First-principles data

compound; symmetry; functional; average partial charge on gadolinium by Bader partitioning [e]; average partial charge on palladium by Bader partitioning [e]; average partial charge on antimony by Bader partitioning [e]
Gd3Pd6Sb5; Pmmn; r2SCAN; 1.63; -0.62; -0.23